## GdNi7O12 (space group Im-3)
HISS results
density of states within about 0.4 eV of the Fermi level: 0.105 states/eV per atom
spin polarisation near the Fermi level: 100 %
largest spin moment on one atom: 6.982 μB

## Fe6AlGe (space group P4/mmm), As substituting for Ge, 1 in 4
DFT (PBEsol) results
density of states within about 0.4 eV of the Fermi level: 0.770 states/eV per atom
spin polarisation near the Fermi level: -45.72 %
net spin moment of the cell: 52.35 μB
largest spin moment on one atom: 2.297 μB

## Mg2Ni3B (space group R-3m), neutral Ni-on-Mg antisite, 24-atom cell
hybrid DFT (HSE06) results
density of states within about 0.4 eV of the Fermi level: 0.367 states/eV per atom

## ScHfZn₂ (space group P4/mmm), neutral Zn-on-Hf antisite defect (Zn(Hf)), 32-atom cell
hybrid DFT (HSE06) results
density of states within about 0.4 eV of the Fermi level: 0.496 states/eV per atom

## Ca2Zn4InGa3 (space group P-4m2), Sn substituting for In, 1 in 4
hybrid DFT (HSE06) results
density of states within about 0.4 eV of the Fermi level: 0.265 states/eV per atom

## TiMo3S2Se6 (space group P3m1), neutral S vacancy (site 1 of 2), 48-atom cell
r2SCAN+rVV10 results
density of states within about 0.4 eV of the Fermi level: 0.172 states/eV per atom

## MgPt3 (space group Cmmm)
hybrid DFT (HSE06) results
density of states within about 0.4 eV of the Fermi level: 0.529 states/eV per atom

## NbSe₂ (niobium diselenide) (space group P6₃/mmc), Bi-for-Nb substitution (Bi(Nb)) (site 2 of 2), 1 in 12
HSE12 results
density of states within about 0.4 eV of the Fermi level: 0.444 states/eV per atom

## Ti₃Nb₂Ru₆Al (space group Pmm2), neutral Al-on-Nb antisite defect (Al(Nb)) (site 2 of 2), 24-atom cell
LAK results
density of states within about 0.4 eV of the Fermi level: 0.198 states/eV per atom

## HfAgZn (space group P4/nmm), neutral Hf interstitial (Hfᵢ), 24-atom cell
optB88-vdW results
density of states within about 0.4 eV of the Fermi level: 0.525 states/eV per atom

## RuCo₄AlSi₄ (space group Amm2)
DFT (PBEsol) results
density of states within about 0.4 eV of the Fermi level: 0.554 states/eV per atom
spin polarisation near the Fermi level: -14.58 %
largest spin moment on one atom: 0.632 μB
energy of mixing from RuCo4Al5 and RuCo4Si5 in the Cmmm structure: -32.88 meV/atom

## MoTi₂Al₃ (space group Pm)
LAK results
density of states within about 0.4 eV of the Fermi level: 0.658 states/eV per atom

## InRuGa (space group Cmcm)
DFT (PBEsol) results
density of states within about 0.4 eV of the Fermi level: 0.419 states/eV per atom

## Ni₄Cu₂Ag₂In₃Sn (space group Imm2)
DFT (r2SCAN) results
density of states within about 0.4 eV of the Fermi level: 0.436 states/eV per atom
energy of mixing from Ni2CuAgIn2 and Ni2CuAgSn2 in the Amm2 structure: -12.15 meV/atom

## HfZr₃N₄ (space group P6̄m2), neutral Hf-on-Zr antisite defect (Hf(Zr)) (site 2 of 2), 32-atom cell
r2SCAN+D3(BJ)-ATM results
density of states within about 0.4 eV of the Fermi level: 0.249 states/eV per atom

## YPb₃ (space group Pm3̄m), Ca-for-Y substitution (Ca(Y)), 25% Ca
WC results
density of states within about 0.4 eV of the Fermi level: 0.546 states/eV per atom